First-principles data

## C8H6Se2 (P21/c), at 4 GPa
rVV10 results
cell volume per atom: 10 Å^3/atom

## Li$_{4}$SnSiS$_{6}$ (P1), uniaxial strain ∥ [100]: +4.5%
DFT (PBEsol) results
cell volume per atom: 21 Å^3/atom